Task: estimate the LAK on r2SCAN geometries result for an O atom (bonded to 1 In and 2 Ga; to 3 Ga without the defect; 1.67 Å from the defect) at interstitial H (charge -1; as a hydroxyl; nearest metals In at 2.6 Å, In at 2.6 Å, Ga at 2.7 Å, Ga at 2.8 Å and Ga at 3.0 Å) in amorphous mixed oxide of indium, gallium and zinc in the atomic proportions 1:2:1 (remark: such values missed their lab check; a learned potential made the glass; metals trap two of the electrons, and in HSE06 such forms are almost never as stable as charge +1; includes a lasting rearrangement of the glass).
Answer: quadrupole coupling C_Q of ¹⁷O -2.57 MHz

Task: estimate the r²SCAN result for an O atom (bonded to 3 In and 1 Zn; 2.80 Å from the defect) at interstitial H (charge -1; as a hydroxyl; nearest metals Zn at 2.5 Å, Zn at 2.6 Å, Zn at 2.7 Å, In at 2.9 Å and Zn at 3.2 Å) in amorphous In-Zn mixed oxide with a molar In-to-Zn ratio of 1:1 (remark: such values missed their lab check; a learned potential made the glass; it may ionize in a larger cell; metals trap two of the electrons, and in HSE06 such forms are almost never as stable as charge +1).
Answer: quadrupole coupling C_Q of ¹⁷O 2.72 MHz and field-gradient asymmetry η 0.83

Task: estimate the LAK on r2SCAN geometries result for an O atom (bonded to 1 In and 2 Ga; 2.72 Å from the defect) at an O vacancy holding one H (charge -1; as H on metal; the missing O was bonded to 1 In and 3 Ga; nearest metals Ga at 1.4 Å, Ga at 2.0 Å, Ga at 2.3 Å, In at 3.1 Å and Ga at 3.3 Å) in amorphous In-Ga mixed oxide with a molar In-to-Ga ratio of 1:2 (remark: such values missed their lab check; a learned potential made the glass; metals trap two of the electrons, and in HSE06 such forms are almost never as stable as charge +1).
Answer: quadrupole coupling C_Q of ¹⁷O 4.40 MHz

Task: estimate the HSE06 on r2SCAN geometries result for an O atom (bonded to 2 Ga and 1 Zn; 2.85 Å from the defect) at interstitial H (charge -1; as H on metal; nearest metals Ga at 1.6 Å, Zn at 2.3 Å, Zn at 2.4 Å, Ga at 2.7 Å and Zn at 3.1 Å) in amorphous mixed oxide of indium, gallium and zinc in the atomic proportions 1:3:2 (remark: such values missed their lab check; a learned potential made the glass; usually not the lowest form at this charge; the sign means little, as η is near 1).
Answer: quadrupole coupling C_Q of ¹⁷O -4.25 MHz

Q: What does LAK on r2SCAN geometries give for an O atom (bonded to 1 In, 1 Ga and 2 Zn at 1.96 to 2.32 Å) in amorphous mixed oxide of indium, gallium and zinc in the atomic proportions 3:2:1 (defect-free, quenched sample 3) (remark: such values missed their lab check; a learned potential made the glass)?
A: The quadrupole coupling C_Q of ¹⁷O is -1.43 MHz.

Q: What does LAK on r2SCAN geometries give for an O atom (bonded to 4 In; to 3 In and 1 Ga without the defect; 3.62 Å from the defect) at an O vacancy holding one H (charge +1; as H on metal; the missing O was bonded to 3 In; nearest metals In at 2.2 Å, In at 2.5 Å, In at 2.6 Å, In at 2.8 Å and Ga at 3.0 Å) in amorphous In-Ga mixed oxide with a molar In-to-Ga ratio of 3:1 (remark: such values missed their lab check; a learned potential made the glass)?
A: The quadrupole coupling C_Q of ¹⁷O is -2.09 MHz.

Q: What does r2SCAN with semicore states give for an O atom (bonded to 2 In and 2 Zn at 1.97 to 2.16 Å) in amorphous mixed oxide of indium, gallium and zinc in the atomic proportions 1:1:2 (defect-free, quenched sample 7) (remark: such values missed their lab check; a learned potential made the glass; the sign means little, as η is near 1)?
A: The quadrupole coupling C_Q of ¹⁷O is -3.01 MHz.

Task: estimate the HSE06 on r2SCAN geometries result for an O atom (bonded to 1 In and 3 Zn; 3.10 Å from the defect) at an O vacancy holding two H (charge 0; as two H on metals; the missing O was bonded to 1 In and 2 Zn; nearest metals Zn at 2.0 Å, In at 2.0 Å, Zn at 2.3 Å, In at 3.2 Å and Ga at 3.5 Å) in amorphous In-Ga-Zn oxide (In:Ga:Zn = 3:1:2) (remark: such values missed their lab check; a learned potential made the glass).
Answer: quadrupole coupling C_Q of ¹⁷O 2.47 MHz

Q: What does r²SCAN give for an O atom (bonded to 3 Ga; 3.19 Å from the defect) at an O vacancy (charge +2; the missing O was bonded to 1 In and 2 Ga; nearest metals Ga at 2.5 Å, In at 2.7 Å, In at 3.4 Å, Ga at 3.6 Å and Ga at 3.7 Å) in amorphous In-Ga mixed oxide with a molar In-to-Ga ratio of 1:5 (remark: such values missed their lab check; a learned potential made the glass; includes a lasting rearrangement of the glass)?
A: The quadrupole coupling C_Q of ¹⁷O is 5.32 MHz and the field-gradient asymmetry η is 0.69.

Q: What does HSE06 on r2SCAN geometries give for an O atom (bonded to 1 Ga and 3 Zn; 2.74 Å from the defect) at an O vacancy holding two H (charge 0; as two H on metals; the missing O was bonded to 2 Ga and 2 Zn; nearest metals Ga at 2.2 Å, Ga at 2.4 Å, Zn at 2.5 Å, Zn at 2.6 Å and Ga at 3.6 Å) in amorphous Ga-Zn mixed oxide with a molar Ga-to-Zn ratio of 2:1 (remark: such values missed their lab check; a learned potential made the glass)?
A: The quadrupole coupling C_Q of ¹⁷O is -2.25 MHz.

Task: estimate the HSE06 on r2SCAN geometries result for an O atom (bonded to 2 In and 1 Zn; 3.32 Å from the defect) at interstitial H (charge +1; as a hydroxyl; nearest metals In at 2.6 Å, In at 2.6 Å, In at 2.9 Å, In at 3.4 Å and In at 3.5 Å) in amorphous In-Zn mixed oxide with a molar In-to-Zn ratio of 2:1 (remark: such values missed their lab check; a learned potential made the glass).
Answer: quadrupole coupling C_Q of ¹⁷O 3.98 MHz

Task: estimate the r²SCAN result for an O atom (bonded to 2 In and 1 Ga; 2.99 Å from the defect) at an O vacancy holding one H (charge +1; as H on metal; the missing O was bonded to 2 In and 2 Ga; nearest metals Ga at 2.0 Å, In at 2.0 Å, In at 2.2 Å, Ga at 2.5 Å and Ga at 3.7 Å) in amorphous In-Ga mixed oxide with a molar In-to-Ga ratio of 2:1 (remark: such values missed their lab check; a learned potential made the glass).
Answer: quadrupole coupling C_Q of ¹⁷O 5.41 MHz and field-gradient asymmetry η 0.56

Q: What does HSE06 on r2SCAN geometries give for an O atom (bonded to 2 Ga and 1 Zn; 3.21 Å from the defect) at interstitial H (charge -1; as H on metal; nearest metals Zn at 1.6 Å, Zn at 1.8 Å, Ga at 2.8 Å, Zn at 2.9 Å and Zn at 2.9 Å) in amorphous Ga-Zn mixed oxide with a molar Ga-to-Zn ratio of 1:1 (remark: such values missed their lab check; a learned potential made the glass; usually not the lowest form at this charge)?
A: The quadrupole coupling C_Q of ¹⁷O is 4.64 MHz.

Task: estimate the r²SCAN result for an O atom (bonded to 3 Ga; 2.96 Å from the defect) at an O vacancy with one H 3.0 Å away (charge -1; as H on metal; the missing O was bonded to 3 Ga; the metals nearest to the vacant site are Ga at 1.5 Å, Ga at 1.8 Å, Ga at 2.3 Å, Ga at 3.2 Å and Ga at 3.5 Å) in amorphous Ga2O3 (remark: such values missed their lab check; a learned potential made the glass; metals trap two of the electrons).
Answer: quadrupole coupling C_Q of ¹⁷O 5.93 MHz and field-gradient asymmetry η 0.26

Q: What does LAK on r2SCAN geometries give for an O atom (bonded to 2 In and 1 Ga; 3.20 Å from the defect) at an O vacancy with one H 3.1 Å away (charge -1; as H on metal; the missing O was bonded to 4 In; the metals nearest to the vacant site are In at 1.7 Å, In at 1.9 Å, In at 2.2 Å, In at 3.1 Å and In at 3.7 Å) in amorphous In-Ga-Zn oxide (In:Ga:Zn = 10:1:1) (remark: such values missed their lab check; a learned potential made the glass; it may ionize in a larger cell; metals trap two of the electrons, and in HSE06 such forms are almost never as stable as charge +1)?
A: The quadrupole coupling C_Q of ¹⁷O is 3.06 MHz.

Task: estimate the r2SCAN with semicore states result for an O atom (bonded to 1 In and 3 Zn at 1.96 to 2.19 Å) in amorphous mixed oxide of indium, gallium and zinc in the atomic proportions 2:1:2 (defect-free, quenched sample 5) (remark: such values missed their lab check; a learned potential made the glass).
Answer: quadrupole coupling C_Q of ¹⁷O -3.10 MHz

Q: What does LAK on r2SCAN geometries give for an O atom (bonded to 3 Ga; 2.87 Å from the defect) at an O vacancy holding one H (charge +1; as H on metal; the missing O was bonded to 3 Ga; nearest metals Ga at 1.6 Å, Ga at 2.0 Å, Ga at 3.0 Å, Ga at 3.1 Å and Zn at 3.3 Å) in amorphous Ga-Zn oxide (Ga:Zn = 5:1) (remark: such values missed their lab check; a learned potential made the glass; includes a lasting rearrangement of the glass)?
A: The quadrupole coupling C_Q of ¹⁷O is 5.61 MHz.

Task: estimate the LAK on r2SCAN geometries result for an O atom (bonded to 1 In, 1 Ga and 2 Zn; 2.90 Å from the defect) at interstitial H (charge -1; as H on metal; nearest metals Zn at 1.7 Å, In at 1.9 Å, Zn at 2.9 Å, Zn at 3.4 Å and Ga at 3.5 Å) in amorphous In-Ga-Zn oxide (In:Ga:Zn = 2:1:3) (remark: such values missed their lab check; a learned potential made the glass; usually not the lowest form at this charge; includes a lasting rearrangement of the glass).
Answer: quadrupole coupling C_Q of ¹⁷O -1.89 MHz

Q: What does LAK on r2SCAN geometries give for an O atom (bonded to 1 In and 3 Zn at 1.91 to 2.12 Å) (the higher in coupling of 2 such) in amorphous In-Zn mixed oxide with a molar In-to-Zn ratio of 1:2 (defect-free, quenched sample 7) (remark: such values missed their lab check; a learned potential made the glass)?
A: The quadrupole coupling C_Q of ¹⁷O is 2.81 MHz.

Q: What does r²SCAN give for an O atom (bonded to 1 In and 3 Zn; 3.85 Å from the defect) at interstitial H (charge +1; as a hydroxyl; nearest metals Zn at 2.4 Å, In at 2.6 Å, Zn at 2.7 Å, In at 2.7 Å and In at 2.8 Å) in amorphous In-Zn mixed oxide with a molar In-to-Zn ratio of 5:1 (remark: such values missed their lab check; a learned potential made the glass; the sign means little, as η is near 1)?
A: The quadrupole coupling C_Q of ¹⁷O is -2.86 MHz and the field-gradient asymmetry η is 0.90.

Q: What does LAK on r2SCAN geometries give for an O atom (bonded to 3 In and 1 Zn at 2.10 to 2.26 Å) in amorphous In-Zn oxide (In:Zn = 1:3) (defect-free, quenched sample 5) (remark: such values missed their lab check; a learned potential made the glass)?
A: The quadrupole coupling C_Q of ¹⁷O is -1.96 MHz.

Task: estimate the HSE06 on r2SCAN geometries result for an O atom (bonded to 1 Ga and 3 Zn; 3.78 Å from the defect) at an O vacancy holding two H (charge +2; as one H on metal and a hydroxyl; the missing O was bonded to 1 Ga and 3 Zn; nearest metals Ga at 1.7 Å, Zn at 2.1 Å, Zn at 2.3 Å, Zn at 2.9 Å and Ga at 3.4 Å) in amorphous Ga-Zn oxide (Ga:Zn = 1:2) (remark: such values missed their lab check; a learned potential made the glass).
Answer: quadrupole coupling C_Q of ¹⁷O 2.72 MHz

Q: What does r²SCAN give for an O atom (bonded to 1 In and 3 Zn; to 1 In and 4 Zn without the defect; 3.17 Å from the defect) at an O vacancy holding one H (charge -1; as H on metal; the missing O was bonded to 2 In and 1 Ga; nearest metals In at 2.0 Å, In at 2.1 Å, Ga at 2.1 Å, Zn at 2.7 Å and Zn at 3.2 Å) in amorphous mixed oxide of indium, gallium and zinc in the atomic proportions 2:1:1 (remark: such values missed their lab check; a learned potential made the glass; it may ionize in a larger cell; metals trap two of the electrons, and in HSE06 such forms are almost never as stable as charge +1)?
A: The quadrupole coupling C_Q of ¹⁷O is 1.61 MHz and the field-gradient asymmetry η is 0.32.

Task: estimate the LAK on r2SCAN geometries result for an O atom (bonded to 3 In and 1 Ga; 3.80 Å from the defect) at interstitial H (charge +1; as a hydroxyl; nearest metals In at 2.7 Å, Zn at 2.7 Å, Zn at 2.8 Å, In at 2.8 Å and In at 2.9 Å) in amorphous mixed oxide of indium, gallium and zinc in the atomic proportions 4:1:1 (remark: such values missed their lab check; a learned potential made the glass).
Answer: quadrupole coupling C_Q of ¹⁷O -2.84 MHz

Task: estimate the r²SCAN result for an O atom (bonded to 2 In and 1 Ga; 2.99 Å from the defect) at an O vacancy holding one H (charge +1; as H on metal; the missing O was bonded to 2 In and 1 Ga; nearest metals Ga at 1.9 Å, In at 1.9 Å, In at 2.5 Å, Ga at 2.9 Å and Zn at 3.0 Å) in amorphous mixed oxide of indium, gallium and zinc in the atomic proportions 2:3:1 (remark: such values missed their lab check; a learned potential made the glass).
Answer: quadrupole coupling C_Q of ¹⁷O 4.20 MHz and field-gradient asymmetry η 0.54

Q: What does LAK on r2SCAN geometries give for an O atom (bonded to 4 In; 3.83 Å from the defect) at an O vacancy holding one H (charge +1; as H on metal; the missing O was bonded to 3 In and 1 Zn; nearest metals In at 2.1 Å, In at 2.2 Å, Zn at 2.2 Å, In at 2.4 Å and Ga at 2.9 Å) in amorphous In-Ga-Zn oxide (In:Ga:Zn = 3:1:1) (remark: such values missed their lab check; a learned potential made the glass)?
A: The quadrupole coupling C_Q of ¹⁷O is 1.20 MHz.

Q: What does r²SCAN give for an O atom (bonded to 2 In and 1 Zn; 3.47 Å from the defect) at an O vacancy holding one H (charge -1; as H on metal; the missing O was bonded to 3 In and 1 Zn; nearest metals Zn at 1.7 Å, In at 1.9 Å, In at 2.7 Å, Zn at 3.1 Å and In at 3.2 Å) in amorphous In-Ga-Zn oxide (In:Ga:Zn = 5:1:6) (remark: such values missed their lab check; a learned potential made the glass; metals trap two of the electrons, and in HSE06 such forms are almost never as stable as charge +1)?
A: The quadrupole coupling C_Q of ¹⁷O is 4.01 MHz and the field-gradient asymmetry η is 0.36.

Task: estimate the LAK on r2SCAN geometries result for an O atom (bonded to 2 In and 1 Zn; 3.13 Å from the defect) at an O vacancy with one H 3.0 Å away (charge -1; as H on metal; the missing O was bonded to 2 In and 1 Zn; the metals nearest to the vacant site are In at 1.4 Å, In at 2.4 Å, Zn at 2.6 Å, Ga at 3.1 Å and In at 3.7 Å) in amorphous InGaZnO4 with a low mass density of 4.75 g cm⁻³ (remark: such values missed their lab check; a learned potential made the glass; metals trap two of the electrons, and in HSE06 such forms are almost never as stable as charge +1).
Answer: quadrupole coupling C_Q of ¹⁷O 3.84 MHz

Q: What does r2SCAN with semicore states give for an O atom (bonded to 1 In and 2 Ga at 1.85 to 2.14 Å) in amorphous mixed oxide of indium, gallium and zinc in the atomic proportions 1:4:1 (defect-free, quenched sample 5) (remark: such values missed their lab check; a learned potential made the glass)?
A: The quadrupole coupling C_Q of ¹⁷O is 5.75 MHz.